r2SCAN+rVV10 predicts that ordered Mg0.5Zn0.5BeTe2 (space group I-4) has a bulk modulus of 52 GPa.
r2SCAN predicts that Cd4SeS3 (space group I-42m) has a heat of formation of -0.79 eV atom⁻¹.